Computed values

Within r2SCAN molecular dynamics, the recoil ejection of HfF from the surface of initially bare amorphous HfO<sub>2</sub> surface with O replaced by 2 F (2.5 per nm²) (collective outward-normal kick to HfF including bridging ligands, 3 Hf-O, 3 Hf-F and 1 F-Hf surface bonds, Hf 2.83 Å below the highest atom, 1.19 nm² cell, 0 K) (remark: not checked against measurements; a learned potential made the glass) is found to have an estimated outward kinetic energy of the ejected HfF<sub>4</sub> after a recoil of 29.93 eV of 13.89 eV.

Within PBEsol on HSE06 geometries, interstitial iron next to substitutional gold in Si (charge -1, spin 2, about Cs symmetry, nucleus: Au with 4 Si at 2.32 to 2.44 Å and 1 Fe at 2.53 Å, part of the defect, 2.53 Å from the atom with the most spin) (remark: the ground state is unsure; another electronic state than HSE06's; not a gapped ground state in this method) is found to have a Voronoi atomic spin population ρ of 0.138 electrons.

Vacancy-assisted ruthenium migration in IrAl in Pm-3m (substitutional on the Ir site, paired with V_Ir) was studied in optB86b-vdW on r2SCAN geometries (remark: not checked against measurements; an upper bound; activation energies built on it missed their lab check), where its activation energy for migration in three dimensions equals 4.92 eV and its energy of the highest solute–vacancy exchange transition state above the lowest-energy solute–vacancy pair equals 4.92 eV.

Within r2SCAN on HSE06 geometries, a substitutional titanium impurity at the hafnium site next to a substitutional fluorine impurity at the oxygen site in hafnon (HfSiO<sub>4</sub>) (charge -1, spin 1, about Cs symmetry, nucleus: Si with 4 O at 1.61 to 1.64 Å, 3.61 Å from the atom with the most spin) is found to have a Voronoi atomic spin population ρ of 0.003 electrons.